Simulation summary

InGaZnO4 (amorphous, quench rate = 270 K/ps), In atom (with a share of the trapped electrons; neighbours O at 2.09, 2.22, 2.27, 2.39 and 2.43 Å; nearest metal In at 2.84 Å; 3.17 Å from the defect) at interstitial H (charge -1; as a hydroxyl; nearest metals Ga at 2.3 Å, Ga at 2.3 Å, Zn at 2.4 Å, Zn at 2.5 Å and In at 3.2 Å) by r2SCAN (remark: such values missed their lab check, which had only other elements; a learned potential made the glass; metals trap two of the electrons, and in HSE06 such forms are almost never as stable as charge +1; includes a lasting rearrangement of the glass) → quadrupole coupling C_Q of ¹¹⁵In -338 MHz, field-gradient asymmetry η 0.44